Calculated properties

At the r2SCAN level, Na8CdSb3 (P-6) (far pair) (remark: doubtful: it includes the strain energy of another functional's geometry) shows a pair interaction energy E_int (negative values indicate attraction) of -0.024 eV. According to PBEsol, CrLiNaO₄ (Cmcm, #63) has a ΔE_f of -2.02 eV per atom. At the PBE level, Na3YIn2S6 (C2/m) (remark: doubtful) shows a direction-averaged hole mass m_h (harmonic mean) of 1.502 m0. At the r2SCAN level, a (11-20) film of Ga2AlAs3 (about 8 Å thick ({110} on the underlying cubic axes), with Sb for the outermost As) shows a conduction band minimum below the vacuum level of 4.01 eV. According to r2SCAN+SOC, the point defect Y_Sc (next to 1 Cu, 3 Ir and 4 Zn) in CuIrSc₄Zn₂ (R3̄m, #166) (on 1 of 16 sublattice sites) (remark: doubtful: the average over energy may be far from the value at the Fermi level itself, and can even change the other way) has a DOS near E_F (about ±0.4 eV) of 0.572 states/eV per atom. According to PBEsol, the point defect Bi_Te (site 5 of 6) in a sheet of InSb₃Te₆ (on 1 of 12 sublattice sites) has a lattice parameter along the a axis of 4.213 Å, a lattice constant b of 7.283 Å, an out-of-plane distance between the outermost atoms of 7.465 Å, an average of the 3 shortest interatomic distances from the doping site of 2.990 Å and a ΔA_atom/A_atom of -0.783 %. According to PBEsol, a neutral Ga-on-As antisite (site 3 of 3) in Ga2Al2PAs3 (P1) (32-atom cell) (remark: doubtful) has a net spin magnetization integrated over the cell of 0.076 μB. At the r2SCAN level, the neutral point defect V_Y in AlO₆ScY₂ (R3̄, #148) (40 atoms per supercell) shows an average nearest-neighbor outward relaxation at the defect site of 0.183 Å and a greatest distance moved by any host atom of 0.318 Å.